DFT results

Q: What does LDA give for Mo<sub>3</sub>Zr<sub>2</sub>N<sub>5</sub> (R-3m, No. 166) (on the lattice of Ti3Zr2N5)?
A: The electronic density of states near the Fermi level (within about 0.2 eV) is 0.463 states/eV per atom.

Task: estimate the PBE+D3(BJ) result for Al2AsN (P4/mmm) (-4.5% uniaxial strain along [100], other dimensions held).
Answer: electronic density of states near the Fermi level (within about 0.2 eV) 0.137 states/eV per atom, strain energy 21.55 meV/atom and axial stress under uniaxial loading (tensile positive) -12.54 GPa

Q: What does PBE give for Zr<sub>4</sub>ZnGeC<sub>2</sub> (P-6m2, No. 187) (+2.4% uniaxial strain along [11-20], other dimensions held)?
A: The electronic density of states near the Fermi level (within about 0.2 eV) is 0.558 states/eV per atom, the strain energy is 6.179 meV/atom and the axial stress under uniaxial loading (tensile positive) is 5.182 GPa.

Q: What does r2SCAN give for CuCdSe<sub>2</sub> (R3m, No. 160) (on the lattice of CuZnSe2)?
A: The electronic density of states near the Fermi level (within about 0.2 eV) is 0.477 states/eV per atom and the Fermi velocity averaged over the Fermi surface is 4.755 10⁵ m/s.

Task: estimate the PBE result for a two-dimensional (2D) nanosheet of ordered ReS₁.₅Se₀.₅ (constrained to the W₂S₃Se lattice).
Answer: electronic density of states near the Fermi level (within about 0.2 eV) 0.360 states/eV per atom

Task: estimate the SCAN result for TaW<sub>3</sub>Ag (Cm, No. 8) (at 7.5 GPa).
Answer: electronic density of states near the Fermi level (within about 0.2 eV) 0.593 states/eV per atom

Task: estimate the r2SCAN result for InGaSbCl (P3m1, No. 156).
Answer: electronic density of states near the Fermi level (within about 0.2 eV) 0.257 states/eV per atom

Task: estimate the PBEsol result for KCuWN2 (P-4m2).
Answer: electronic density of states near the Fermi level (within about 0.2 eV) 0.591 states/eV per atom

Q: What does RPBE give for ordered Zr<sub>0.8</sub>Ti<sub>0.2</sub>N (R-3m, No. 166) (+1% biaxial strain in the (0001) plane)?
A: The electronic density of states near the Fermi level (within about 0.2 eV) is 0.348 states/eV per atom.

Task: estimate the PBE result for MoGeSi (I4mm, No. 107) (+1.2% biaxial strain in the (110) plane).
Answer: electronic density of states near the Fermi level (within about 0.2 eV) 0.143 states/eV per atom

Q: What does PW91 give for TaW2Mo2C5 (P3m1)?
A: The electronic density of states near the Fermi level (within about 0.2 eV) is 0.287 states/eV per atom.

Task: estimate the WC result for ordered Ta<sub>0.5</sub>Nb<sub>0.5</sub>Co<sub>3</sub> (P-6m2, No. 187) (+1.5% uniaxial strain along [11-20]).
Answer: electronic density of states near the Fermi level (within about 0.2 eV) 0.989 states/eV per atom